compound & symmetry & method & ΔE$_f$ [eV atom⁻¹] \\
\hline
SrZr$_2$O$_5$ & P2$_1$/c, no. 14 & r²SCAN & -3.58 \\